| Compound | Symmetry | Case | Method | Result |
|---|---|---|---|---|
| K2PdBr6 | R-3 | - | BEEF-vdW | volume 33.3 Å³/atom |
| orthorhombic ScCa3NSb2 | No. 71 | under uniaxial strain of +1% in the [010] direction, other dimensions fixed | HSE06 hybrid DFT | calculated smallest direct gap 0.755 eV; energy relative to the unstrained cell 0.767 meV/atom; uniaxial stress, positive in tension 1.323 GPa |
| orthorhombic FePdSrAs2 | No. 22 | +0.8% uniaxial strain parallel to [001] | DFT (PBEsol) | net magnetic moment 0.00 μB/atom |
| monoclinic Al3Co2Fe7 | No. 8 | - | PET-OMat-S (machine-learned potential) | shear modulus (Hill average) 53.11 GPa; Young's modulus (Hill average) 141.9 GPa; Poisson's ratio (Hill average) 0.336; longitudinal speed of sound in a polycrystal 5.550 km/s; transverse speed of sound in a polycrystal 2.760 km/s; elastic Debye temperature 406.1 K |